Simulation summary

crystal, space group, case, functional, remark, As–Hf nearest-neighbour bond length for charge -3 [Å]
polar orthorhombic HfO2, #29, As_i, DD-RSH-CAM, the guest may have taken a host atom's site, 2.46